Simulation summary

HSE06 on r2SCAN+rVV10 geometries predicts that 2H-MoSe2 (P63/mmc) with Ta on 12.5% of the Mo sites (2.0×10²¹ cm⁻³) (bulk layered crystal, periodic array of neutral dopants, at the undoped r2SCAN+rVV10 lattice, no spin-orbit coupling) (remark: not checked against measurements) has a Ta-projected weight of the conduction-band edge of 1.8 % and an E_c(minority spin) − E_c(majority spin) of 0.022 eV. harmonic transition-state theory on RPBE//rev-vdW-DF2 predicts that the reaction Cu(hfac)2* → Cu(hfac)* + hfac* on Al-terminated θ-CuAl2(001) precovered with 2.7 CH3 per nm² (1.83 nm² cell, hfac: hexafluoroacetylacetonate) (remark: the surface itself rearranges; it may split as it lands; the saddle has no imaginary mode on a rigid slab; may be too fast, as any rise to the separated fragments isn't counted) has a log10 k_f(200 °C) in s⁻¹ of 11.2, a log10 k_f(300 °C) in s⁻¹ of 11.4 and a log10 k_f(400 °C) in s⁻¹ of 11.6. DFT (LDA) predicts that wurtzite-structure AlN ((0001) film at -1% biaxial strain, uniform polarization reversal through the layered hexagonal structure) has a P_s along c (ΔP/2) of 141.1 μC cm⁻². r2SCAN + SOC + Boltzmann transport with a constant relaxation time gives Ta5B6 [Cmmm] (r2SCAN structure, axes a < c < b) (remark: the same calculation in r2SCAN missed its lab check on Hall coefficients for a constant mean free path) an ordinary R_H at 295 K (H ∥ a, low-field limit, negative if electron-like) of -6.87 ×10⁻¹⁰ m³/C, an ordinary Hall coefficient R_0 at 295 K in a weak field parallel to b (negative for electron-like carriers) of -2.51 ×10⁻¹⁰ m³/C, an ordinary weak-field Hall coefficient at 295 K with the field along the c axis (negative for electron-like carriers) of -1.47 ×10⁻¹⁰ m³/C and an ordinary ⟨R_H⟩ (295 K, B → 0, orientation average) of -3.62 ×10⁻¹⁰ m³/C. rev-vdW-DF2 with HSE06 band edges gives the Pt_Si defect in silicon (with the pure elements as reservoirs) (remark: not converged with the cell's size; not checked against measurements) a formation energy (E_F = E_g/2) of 0.43 eV and a preferred defect charge q with the electron chemical potential at mid-gap of 0.00 e. r2SCAN ΔSCF on r2SCAN+rVV10 geometries predicts that a C atom (in C7H6O; bonded to H, O and C, and to O of the surface) of reacted benzaldehyde (inserted into a surface Si-O bond) on OH-terminated amorphous SiO2 (4.1 OH nm⁻²) (coverage 0.69 per nm²) (remark: not checked against measurements; one small patch, and a learned potential made the glass; the surface is metastable, as it has a lower form; other products may be lower) has a core-level C 1s binding-energy shift (relative to C bonded to H, O and C in gaseous benzaldehyde) of 1.03 eV, an initial-state part of the C 1s shift (relative to C bonded to H, O and C in gaseous benzaldehyde) of 1.96 eV and a final-state (screening) part of the C 1s shift (relative to C bonded to H, O and C in gaseous benzaldehyde) of -0.93 eV. B2GP-PLYP-D3(BJ)//ωB97X-D3(BJ) predicts that the gas-phase dissociative electron attachment e⁻ + InMe(OMe) → In(OMe) + CH3⁻ (remark: not checked against measurements) has a thermochemical threshold E_th(0 K) of 0.59 eV. r2SCAN+rVV10 predicts that Ti-site-substituted TiO2 of α-PbO2 type containing 2 Ce per 8-formula-unit cell (one quasi-random cell, stress-free) (remark: this method missed its lab check; the rutile cell is partly reconstructed; the α-PbO2-type cell is partly reconstructed; these methods wrongly put other TiO2 phases below rutile; the α-PbO2-type cell's phonons weren't tested) has a ΔE_tot w.r.t. the rutile-type phase of -122.6 meV per formula unit. DFT (r2SCAN) predicts that V_O with added N near the a-HfO2/a-InGa3Zn2O8 interface (0.7 Å into the amorphous InGa3Zn2O8 from interface 1) (remark: one site in one model; a nearby site is lower; a lower state of another sort isn't counted; a lower structure may be missing; includes a wider rearrangement of the stack; not checked against measurements) has a detachment energy of nitrogen as a free atom, with the charge state staying at +2 of 3.18 eV, an E_b(N) at E_F = E_V of a-InGa3Zn2O8 (vs. free N atom, E_b > 0 means bound) of 5.68 eV, an energy gain on capture of a free N atom (positive if bound), Fermi level at the centre of the a-InGa3Zn2O8 gap of 3.97 eV and a binding energy of N relative to a free N atom (positive if bound), Fermi level at the CBM of amorphous InGa3Zn2O8 of 3.18 eV. hybrid DFT (HSE06) gives N_O–F_i in cubic indium oxide (charge -1, spin 1/2, about C1 symmetry, nucleus: In with 5 O at 2.11 to 2.24 Å and 1 N at 2.19 Å, 2.19 Å from the atom with the most spin) (remark: a lower, rearranged state exists; the isotropic part lacks core polarization) a principal ¹¹⁵In hyperfine coupling constant of smallest magnitude of -151 MHz, an indium-115 hyperfine tensor eigenvalue with the second-largest absolute value of -154 MHz and a ¹¹⁵In hyperfine A-tensor eigenvalue with the largest absolute value of -160 MHz. RPBE//r2SCAN+rVV10 gives the removal of one surface atom as MoCl5(g) on Mo(110) + 7.2 Cl/nm² (adsorbed on the bare surface) (0.84 nm² cell) (remark: not checked against measurements; an upper bound) an energy cost of removal at the easiest site found, with any ligands abstracted from the surface of 8.14 eV. DFT (r2SCAN) predicts that vacancy-mediated C diffusion on the O sublattice in anatase (titanium dioxide) (path: the lowest for long-range travel along one line, charge 0) (remark: a rival form or path lies close; not checked against measurements) has an energy barrier to migration with the cell volume changed hydrostatically by -1.5% of 2.053 eV, an energy barrier to migration with the cell volume changed hydrostatically by +1.5% of 2.009 eV, an activation energy for migration under -2% biaxial strain in the (001) plane of 2.011 eV, an activation energy for migration under +2% biaxial strain in the (001) plane of 1.851 eV, an E_m under [100] uniaxial stress at -1% strain (most favourable orientation) of 2.019 eV and an E_m under [100] uniaxial stress at +1% strain (most favourable orientation) of 1.995 eV. hybrid DFT (HSE06) gives N on O's site in amorphous In-Ga-Zn oxide (In:Ga:Zn = 2:1:2) (at an O site originally bonded to Ga at 1.82 Å, In at 2.17 Å, In at 2.27 Å, In at 2.31 Å) (remark: a learned potential made the glass; not checked against measurements, and a related check on crystals missed; one site in one model) an O-vacancy filling reaction energy vs. ½N2 (q_empty = 0, q_filled = -1, E_F at CBM, favorable below zero) of -0.28 eV and an O-vacancy filling reaction energy vs. ½N2 (q_empty = +2, q_filled = -1, E_F at CBM, favorable below zero) of -0.29 eV. DFT (r2SCAN) predicts that a Ga atom (bonded to 6 O; to 5 O without the defect; 3.92 Å from the defect) at interstitial H (charge -1; as H on metal; nearest metals Ga at 1.7 Å, Zn at 1.7 Å, Ga at 3.0 Å, In at 3.3 Å and Ga at 3.4 Å) in amorphous InGaZnO4 (remark: not checked against measurements; a learned potential made the glass; the structure isn't a minimum in HSE06; usually not the lowest form at this charge; without the cell's charged background, about 0.2 eV higher per unit of positive charge; with the core hole its sign may differ) has a Ga 1s XPS binding energy shift (initial-state approximation) referenced to the mean of all Ga sites in the defect-free film of 0.01 eV and a Ga 1s binding energy shift without final-state effects, relative to the same atom in the absence of the defect of -0.31 eV. r2SCAN+rVV10 predicts that HfBr4 adsorbed on hydroxylated monoclinic ZrO2(-111), with 4.5 bridging OH per nm² (coverage 0.75 per nm², intact) (remark: a bond of the surface opens) has a shortest bond from adsorbate Br to surface Zr of 2.99 Å, a shortest bond from adsorbate Hf to surface O of 2.08 Å, a shortest H···Br hydrogen-bond distance (surface O-H donor) of 2.21 Å and a largest change in d(Br–Hf) from the free to the adsorbed molecule of 0.248 Å. DFT (r2SCAN) predicts that an O atom (bonded to 1 In and 3 Zn; 3.07 Å from the defect) at an O vacancy holding one H (charge +1; as H on metal; the missing O was bonded to 1 In and 3 Zn; nearest metals Zn at 1.8 Å, In at 2.1 Å, Zn at 2.3 Å, Zn at 2.5 Å and Zn at 3.6 Å) in amorphous In-Ga-Zn-O (In:Ga:Zn = 1:1:2) (remark: such values missed their lab check; a learned potential made the glass) has a C_Q(¹⁷O) of 1.75 MHz and an asymmetry parameter η of the electric field gradient tensor of 0.45.